First-principles data

At the r2SCAN meta-GGA level, Al4 La6 Pt13 (space group No. 229) shows a volume-specific absorption cross-section σ_abs/V of a small sphere in H₂O (400–700 nm) of 17 μm²/μm³ and a volume-specific absorption cross-section σ_abs/V of a small sphere in H₂O (700–1350 nm) of 4.1 μm²/μm³. At the r2SCAN meta-GGA level, TiRh3Ge2 (space group P63/mmc) shows a volume-specific absorption cross-section σ_abs/V of a small sphere in H₂O (400–700 nm) of 8.5 μm²/μm³ and a volume-specific absorption cross-section σ_abs/V of a small sphere in H₂O (700–1350 nm) of 4.2 μm²/μm³. At the r2SCAN meta-GGA level, Rh1 Sr1 Zn3 (space group No. 129) shows a volume-specific absorption cross-section σ_abs/V of a small sphere in H₂O (400–700 nm) of 23 μm²/μm³ and a volume-specific absorption cross-section σ_abs/V of a small sphere in H₂O (700–1350 nm) of 5.6 μm²/μm³. According to r2SCAN meta-GGA, Cs2 O7 Pa2 Rb1 (space group No. 139) has a volume-specific absorption cross-section σ_abs/V of a small sphere in H₂O (400–700 nm) of 3.4 μm²/μm³ and a volume-specific absorption cross-section σ_abs/V of a small sphere in H₂O (700–1350 nm) of 7.0 μm²/μm³. At the r2SCAN meta-GGA level, Y5PtGa2 (space group Pbam) shows a volume-specific absorption cross-section σ_abs/V of a small sphere in H₂O (400–700 nm) of 22 μm²/μm³ and a volume-specific absorption cross-section σ_abs/V of a small sphere in H₂O (700–1350 nm) of 5.8 μm²/μm³. At the r2SCAN meta-GGA level, Al4 Mg5 Zn4 (space group No. 87) shows a volume-specific absorption cross-section σ_abs/V of a small sphere in H₂O (400–700 nm) of 6.1 μm²/μm³ and a volume-specific absorption cross-section σ_abs/V of a small sphere in H₂O (700–1350 nm) of 1.8 μm²/μm³. According to r2SCAN meta-GGA, In1 Sn1 Zr6 (space group No. 187) has a volume-specific absorption cross-section σ_abs/V of a small sphere in H₂O (400–700 nm) of 15 μm²/μm³ and a volume-specific absorption cross-section σ_abs/V of a small sphere in H₂O (700–1350 nm) of 4.7 μm²/μm³. At the r2SCAN meta-GGA level, Ag1 Ca1 P1 (space group No. 189) shows a volume-specific absorption cross-section σ_abs/V of a small sphere in H₂O (400–700 nm) of 6.1 μm²/μm³ and a volume-specific absorption cross-section σ_abs/V of a small sphere in H₂O (700–1350 nm) of 1.1 μm²/μm³. According to r²SCAN+rVV10, BaCuSb2 (space group P4/nmm) has a volume-specific absorption cross-section σ_abs/V of a small sphere in H₂O (400–700 nm) of 22 μm²/μm³ and a volume-specific absorption cross-section σ_abs/V of a small sphere in H₂O (700–1350 nm) of 4.4 μm²/μm³. According to r²SCAN+rVV10, As2 Te1 Y3 (space group No. 164) has a volume-specific absorption cross-section σ_abs/V of a small sphere in H₂O (400–700 nm) of 8.0 μm²/μm³ and a volume-specific absorption cross-section σ_abs/V of a small sphere in H₂O (700–1350 nm) of 14 μm²/μm³. According to r2SCAN meta-GGA, B1 Cu1 Ni2 (space group No. 12) has a volume-specific absorption cross-section σ_abs/V of a small sphere in H₂O (400–700 nm) of 22 μm²/μm³ and a volume-specific absorption cross-section σ_abs/V of a small sphere in H₂O (700–1350 nm) of 4.5 μm²/μm³. At the r2SCAN meta-GGA level, Al1 Pt1 Si1 (space group No. 216) shows a volume-specific absorption cross-section σ_abs/V of a small sphere in H₂O (400–700 nm) of 32 μm²/μm³ and a volume-specific absorption cross-section σ_abs/V of a small sphere in H₂O (700–1350 nm) of 2.6 μm²/μm³.